Simulation summary

| compound | symmetry | theory | remark | magnetic moment [μB per atom] |
|---|---|---|---|---|
| RbGeI$_3$ | #33 | r²SCAN+rVV10 | - | 0.00 |
| NaTiOF$_3$ | #14 | HSEsol | - | 0.00 |
| Bi$_2$Sn$_2$TeS$_4$ | #164 | HSE06+D3 | - | 0.00 |
| Be$_3$PdTe$_4$ | #115 | r²SCAN+rVV10 | - | 0.00 |
| LiRu$_7$Rh$_4$ | #187 | DFT (PBEsol) | - | 0.00 |
| Y$_2$Bi$_2$Te | #129 | r2SCAN meta-GGA | - | 0.00 |
| CaRh$_2$Sb$_2$ | #129 | r2SCAN meta-GGA | the magnetic order is undecided | 0.00 |
| CuAlS$_2$ | #115 | r2SCAN meta-GGA | - | 0.00 |
| V$_2$MoRu | #225 | r2SCAN meta-GGA | - | 0.00 |
| Zr$_4$Al$_3$C$_6$ | #194 | r2SCAN meta-GGA | - | 0.00 |
| La$_3$Ag$_3$Bi$_4$ | #220 | HSE06 hybrid DFT | - | 0.00 |
| ScGaTeO$_6$ | #102 | r2SCAN meta-GGA | - | 0.00 |
| LiAg$_3$In$_4$Te$_8$ | #81 | r2SCAN meta-GGA | - | 0.00 |
| ZnPt3O7 | P63 | r2SCAN meta-GGA | - | 0.00 |
| AsS$_2$ | #164 | rev-vdW-DF2 | - | 0.00 |
| TaGeSi | I4mm | r2SCAN meta-GGA | - | 0.00 |